Calculated properties

- HfOF2 in amorphous form, ligand transfer F* + Si(CH3)4 → CH3* + SiF(CH3)3, which hands CH3 to a top Hf atom (originally bonded to 6 F), lateral cell area of 1.39 nm²: r2SCAN+rVV10 (remark: not checked against measurements; one site of one small amorphous model) adsorption energy of the unreacted molecule (negative = exothermic) -0.83 eV, reaction energy at infinite separation of both reactants and products 0.70 eV, final-state energy before desorption, relative to the separated reactants -0.04 eV, desorption energy of the gaseous reaction product 0.74 eV
- α-cristobalite SiO2(101) with 4.9 single silanols per nm², etch step (*O)3SiBr + HCl(g) → (*O)2SiBrCl + *OH (HCl breaking the Si-O back bond), 1.63 nm² cell: rev-vdW-DF2//r2SCAN+rVV10 (remark: not checked against measurements) adsorption energy of the pre-reaction complex (negative if exothermic) -0.42 eV
- Si(111) with one F on each top Si atom, etch step (*Si)SiF3 + Cl(g) → *Si• + SiClF3(g) (Cl• breaking the last Si-Si back bond; once the site has reacted with 2 F2), lateral cell area of 1.15 nm²: HSE06-D3(BJ)//r2SCAN+rVV10 with a CCSD(T) cluster correction (remark: not checked against measurements; an adsorbed atom starts beneath the surface; without the halogen atom's spin-orbit coupling) adsorption energy of the unreacted molecule (negative = exothermic) -0.06 eV, reaction energy at infinite separation of both reactants and products -2.83 eV
- hydroxylated (0001) surface of hexagonal La2O3 with 10.0 OH groups per nm², reaction O-H* + Ta(NMe2)5 → O-Ta(NMe2)4* + HNMe2 (first ligand exchange), 1.20 nm² slab cell: ωB97M-V//r2SCAN+rVV10 (remark: not checked against measurements) precursor-state adsorption energy before reaction (negative = bound) -1.36 eV, E_rxn (separated products vs. separated reactants) -1.74 eV, energy of the separated products relative to the separated reactants, at the best site found -1.89 eV, product-complex energy relative to the separated reactants (products adsorbed, not yet desorbed) -2.11 eV, energy cost of desorbing the gaseous product from the surface 0.37 eV
- bare bixbyite Y2O3(111), etch step SOCl2(g) → Cl (on 3 Y) + SOCl (on 1 O and 1 Y) (SOCl2 breaking its S-Cl bond), 1.94 nm² cell: HSE06-D3(BJ)//r2SCAN+rVV10 (remark: not checked against measurements) adsorption energy of the pre-reaction complex (negative if exothermic) -1.16 eV, energy of reaction (infinitely separated reactants to product) -4.30 eV
- ZrO2(-111) (monoclinic, fluorinated surface, 18.0 F/nm²), ligand transfer F* + SOCl2 → Cl* + SOFCl, which hands Cl to a top Zr atom (originally bonded to 5 F and 3 O), lateral cell area of 1.33 nm²: ωB97M-V//r2SCAN+rVV10 (remark: not checked against measurements; the starting site has a lower form; the surface is metastable, as it has a lower form) adsorption energy of the unreacted molecule (negative = exothermic) -0.86 eV
- fluorine-terminated Ge(001)-2×1 surface, reaction H2(g) + F* → H* + HF(g) (exchange with a surface group; the two bonds swap partners) at a surface Ge atom, 2.56 nm² slab cell: ωB97M-V//r2SCAN+rVV10 with a CCSD(T) cluster correction (remark: not checked against measurements) precursor-state adsorption energy before reaction (negative = bound) -0.12 eV, E_rxn (separated products vs. separated reactants) -0.06 eV, product-complex energy relative to the separated reactants (products adsorbed, not yet desorbed) -0.58 eV, energy cost of desorbing the gaseous product from the surface 0.52 eV
- hydroxylated bixbyite In2O3(111), with 3.4 bridging OH per nm², reaction O-H* + GaCl3 → O-GaCl2* + HCl (first ligand exchange), 1.78 nm² cell: r2SCAN+rVV10 (remark: not checked against measurements) precursor-state adsorption energy before reaction (negative = bound) -2.73 eV
- CoCl2 (10-14), ligand transfer Cl* + Al(CH3)3 → CH3* + AlCl(CH3)2, which hands CH3 to a top Co atom (originally bonded to 5 Cl), lateral cell area of 1.49 nm²: rev-vdW-DF2//r2SCAN+rVV10 (remark: not checked against measurements) adsorption energy of the unreacted molecule (negative = exothermic) -0.85 eV, reaction energy at infinite separation of both reactants and products 0.38 eV
- amorphous InGaZnO4 surface bearing 6.9 OH groups per nm², reaction O-Hf(C5H5)(NMe2)2* + H2O → O-Hf(C5H5)(NMe2)(OH)* + HNMe2 (co-reactant's ligand exchange; following O-H* + HfCp(NMe2)3 → O-Hf(C5H5)(NMe2)2* + HNMe2; the grafted Hf is bonded to two O of the surface), 1.16 nm² slab cell: HSE06-D3(BJ)//r2SCAN+rVV10 (remark: not checked against measurements; one patch of a glass that a learned potential made) precursor-state adsorption energy before reaction (negative = bound) -0.92 eV, E_rxn (separated products vs. separated reactants) 0.49 eV, energy of the separated products relative to the separated reactants, at the best site found -0.49 eV, product-complex energy relative to the separated reactants (products adsorbed, not yet desorbed) -1.22 eV, energy cost of desorbing the gaseous product from the surface 1.71 eV
- hydroxylated Al2O3(0001) of the α phase, with 15.3 bridging OH groups per nm², reaction O-H* + B(NMe2)3 → O-B(NMe2)2* + HNMe2 (first ligand exchange), periodic cell with a 1.37 nm² cross section: rev-vdW-DF2//r2SCAN+rVV10 (remark: not checked against measurements) energy of adsorption of the unreacted species (exothermic taken as negative) -0.69 eV, energy of reaction ΔE_r (reactants and products both separated) 0.39 eV, E(separated products) − E(separated reactants) at the best site found 0.15 eV, reaction energy ΔE from non-interacting reactants to adsorbed products, desorption not included -0.09 eV, ΔE for desorption of the volatile product 0.48 eV
- clean (110) facet of GaSb, etch step *GaF + HF(g) → *GaF-F + H (on 1 Sb), where F is shared with Ga (HF splitting its H-F bond; once the site has reacted with 1 HF), periodic slab with a lateral area of 1.58 nm²: HSE06-D3(BJ)//r2SCAN+rVV10 (remark: not checked against measurements) adsorption energy of the pre-reaction complex (negative if exothermic) -0.68 eV, energy of reaction (infinitely separated reactants to product) -0.24 eV
- clean InAs (111)B substrate with the (2×2) surface structure, reaction H2O(g) → OH* + H* (dissociative adsorption) at two atoms of one trimer (bare As and bare As), 1.92 nm² slab cell: RPBE//r2SCAN+rVV10 (remark: not checked against measurements) precursor-state adsorption energy before reaction (negative = bound) 0.10 eV, E_rxn (product vs. separated reactants) 0.82 eV
- otherwise H-terminated 4H-SiC(000-1), reaction GeH4(g) → GeH3* + H* (dissociative adsorption) at two neighbouring top atoms (bare C and bare C), 0.98 nm² slab cell: rev-vdW-DF2//r2SCAN+rVV10 (remark: not checked against measurements) precursor-state adsorption energy before reaction (negative = bound) -0.26 eV, E_rxn (product vs. separated reactants) -4.16 eV
- LiF (100), ligand transfer F* + SiFCl3 → Cl* + SiF2Cl2, which hands Cl to a top Li atom (originally bonded to 5 F), lateral cell area of 1.18 nm²: rev-vdW-DF2//r2SCAN+rVV10 (remark: not checked against measurements) adsorption energy of the unreacted molecule (negative = exothermic) -0.30 eV, reaction energy at infinite separation of both reactants and products -0.13 eV, final-state energy before desorption, relative to the separated reactants -0.34 eV, desorption energy of the gaseous reaction product 0.21 eV
- β-Si3N4(0001) surface with 6.0 NH2 groups and 6.0 NH groups per nm², etch step (*N)2TiF2 + HF(g) → (*N)TiF3 + *NH (HF breaking the Ti-N back bond; once the site has reacted with 1 HF; Ti in place of the reacting Si atom; the site also has a dative bond to *NH2), periodic slab with a lateral area of 1.50 nm²: r2SCAN+rVV10 (remark: not checked against measurements) adsorption energy of the pre-reaction complex (negative if exothermic) -0.89 eV